Formula	System	Functional	Remark	Result
dried a-SiO2 with strained, exposed Si atoms and 1.4 free OH groups per nm²	C atom (in C6H18MoN3; bonded to 3 H and N; one of 6 alike) of reacted Mo(NMe2)4 (split into C6H18MoN3 (on O) and C2H6N (on Si)), 0.69 nm⁻² coverage	r2SCAN on r2SCAN+rVV10 geometries	one small patch, and a learned potential made the glass; the surface is metastable, as it has a lower form; other products may be lower	ground-state q_Bader(C) 0.36 e; Bader atomic charge q(C) in the core-hole final state, hole charge counted -0.74 e; ΔN_Bader of the adsorbate (core-hole state minus ground state, overestimates charge transfer) 0.12; difference between the highest and lowest initial-state C 1s shifts of like atoms 0.34 eV
bare Mo(110) surface	C atom (bonded to 2 H and 2 C; C-C 1.52 Å) of intact adsorbed BuNH2, 0.89 nm⁻² coverage	r2SCAN on r2SCAN+rVV10 geometries	-	ground-state q_Bader(C) 0.06 e
bare Ru(0001) surface	C atom (bonded to 3 C and Ru; one of 2 alike) of intact adsorbed Ru(EtCp)2, 0.99 nm⁻² coverage	r2SCAN on r2SCAN+rVV10 geometries	at best metastable, as a reacted form is lower; the hole is probably overscreened in this small cell; a charge-transfer final state, so the main line may lie higher	Bader atomic charge q(C) in the core-hole final state, hole charge counted -1.19 e; ΔN_Bader of the adsorbate (core-hole state minus ground state, overestimates charge transfer) 0.69
hydroxyl-covered monoclinic HfO2(-111) with OH densities of 2.3 nm⁻² (terminal) and 2.3 nm⁻² (bridging)	C atom (in C10H24MoN3; bonded to 3 H and C; 3.7 Å above the adsorbate-free surface's top heavy atom; one of 3 alike) of the adsorbed product of the step O-H* + Mo(NtBu)2(NMe2)2 → O-Mo(NtBu)2(NMe2)* + HNMe2, 0.76 nm⁻² coverage	r2SCAN on r2SCAN+rVV10 geometries	the product may have lower forms	ground-state q_Bader(C) 0.01 e; Bader atomic charge q(C) in the core-hole final state, hole charge counted -1.06 e; ΔN_Bader of the adsorbate (core-hole state minus ground state, overestimates charge transfer) 0.17; difference between the highest and lowest initial-state C 1s shifts of like atoms 0.10 eV